First-principles data

| compound | system | method | remark | result |
|---|---|---|---|---|
| aminated monoclinic HfO2(001), with 3.8 bridging NH2 and 3.8 bridging OH per nm², after replacing 3.8 NH2 per nm² by Cl | 1.05 nm² cell | r2SCAN+rVV10 | from a provisional projection; the starting surface has a lower form | avg. ICOHP (Hf–O back bonds, intact), before modification, surface Hf binding 1 added Cl -5.11 eV; mean ICOHP of remaining hafnium–oxygen back bonds after the modification at surface Hf attached to 1 added Cl -4.98 eV |
| F-bearing a-SiO₂ + 5.5 HF(ads)/nm² in a rearranged geometry | 1.45 nm² cell | r2SCAN+rVV10 | a rebuilt layer, which a real surface needn't reach; from a provisional projection; one patch of a glass that a learned potential made | initial mean ICOHP of the Si–O back bonds that survive modification, for surface Si that ends up lifted and bonded to 2 added F -9.09 eV; avg. intact Si-O back-bond ICOHP (after modification, lifted surface Si bonded to 2 added F) -9.36 eV |